Computed values

orthorhombic Li2Pt3S4 (Immm)
functional: hybrid DFT (HSE06)
calculated lowest direct bandgap: 1.78 eV

rhombohedral SbF3 (R3m)
functional: hybrid DFT (HSE06)
calculated lowest direct bandgap: 6.93 eV

BaThN2 (P63/mmc)
functional: r2SCANh
calculated lowest direct bandgap: 1.49 eV
calculated band-gap energy (incl. SOC): 1.16 eV
ρ_calc: 8.43 g/cm3
ΔE vs. competing phases: -100 meV atom⁻¹

KBaBi (Pnma)
functional: hybrid DFT (HSE06)
calculated lowest direct bandgap: 0.89 eV

Tl2CdSnTe4 (I-42m)
functional: hybrid DFT (HSE06)
calculated lowest direct bandgap: 0.91 eV

tetragonal Ag3Mg2F7 (I4/mmm)
functional: hybrid DFT (HSE06)
calculated lowest direct bandgap: 4.00 eV

monoclinic NaAgLuF5 (Pm)
functional: DFT (r2SCAN)
calculated lowest direct bandgap: 3.41 eV

orthorhombic CsSr2Cl5 (Imm2)
functional: hybrid DFT (HSE06)
calculated lowest direct bandgap: 6.11 eV

monoclinic TlScAlF7 (P2_1)
functional: hybrid DFT (HSE06)
calculated lowest direct bandgap: 5.74 eV

tetragonal LiSrNbS4 (I-4)
functional: DFT-PBE
calculated lowest direct bandgap: 1.47 eV

orthorhombic KSc2F7 (Cmmm)
functional: hybrid DFT (HSE06)
calculated lowest direct bandgap: 8.40 eV

orthorhombic KB2H7 (Pnn2)
functional: DFT (r2SCAN)
calculated lowest direct bandgap: 6.83 eV

trigonal Mg2SeI2 (P-3m1)
functional: hybrid DFT (HSE06)
calculated lowest direct bandgap: 3.82 eV

Ca2ThO4 (Pbam)
functional: hybrid DFT (HSE06)
calculated lowest direct bandgap: 5.38 eV

triclinic Ba2Mg(CO3)2(C2O4) (P-1)
functional: PBE0
calculated lowest direct bandgap: 5.80 eV
ρ_calc: 3.85 g/cm3

hexagonal KZnAs (P6_3/mmc)
functional: hybrid DFT (HSE06)
calculated lowest direct bandgap: 1.16 eV